DFT results

compound & symmetry & theory & r²SCAN energy gap without spin-orbit interaction [eV] & experiment \\
\hline
Ca4Al6PoO12 & I-43m & r2SCAN meta-GGA & 3.24 & - \\
BaHgO$_{2}$ & R$\bar{3}$m, rhombohedral & r2SCAN meta-GGA & 2.89 & - \\
La$_{2}$MgZnS$_{5}$ & Cmc2$_{1}$, orthorhombic & r2SCAN meta-GGA & 1.57 & - \\
Cs$_{2}$SnW$_{3}$O$_{12}$ & C2, monoclinic & r2SCAN meta-GGA & 3.39 & - \\
Ba$_{3}$TiSn$_{2}$O$_{9}$ & P$\bar{3}$m1, trigonal & r2SCAN meta-GGA & 3.30 & - \\
AgClO4·H2O & Pbca, no. 61 & r2SCAN meta-GGA & 3.49 & - \\
Na$_{2}$CdBr$_{4}$ & Cmmm, orthorhombic & r2SCAN meta-GGA & 3.80 & - \\
SrCd3Cl8 & R-3m & r2SCAN meta-GGA & 4.05 & - \\
Rb$_{2}$AgPSe$_{4}$ & P$\bar{1}$, triclinic & r2SCAN meta-GGA & 1.74 & - \\
C$_{3}$H$_{6}$NO$_{5}$PZn & P2$_{1}$/c, monoclinic & r2SCAN meta-GGA & 5.29 & - \\
Bi$_{2}$Ti$_{4}$O$_{11}$ & C2/m, monoclinic & r2SCAN meta-GGA & 2.50 & Bi2Ti4O11 (monoclinic, C2/c): optical gap = 3.24 eV (powder, UV-Vis diffuse reflectance) \\
C$_{12}$H$_{12}$ClNO$_{5}$ & P2$_{1}$, monoclinic & r2SCAN meta-GGA & 3.74 & - \\
KGaSiO4 & P31c & r2SCAN meta-GGA & 4.68 & - \\
C$_{11}$H$_{15}$N$_{5}$O$_{3}$ & P$\bar{1}$, triclinic & r2SCAN meta-GGA & 3.16 & - \\
Ba$_{2}$Se$_{3}$ & I4$_{1}$md, tetragonal & r2SCAN meta-GGA & 0.97 & - \\
AlSnF5 & Immm & r2SCAN meta-GGA & 4.09 & - \\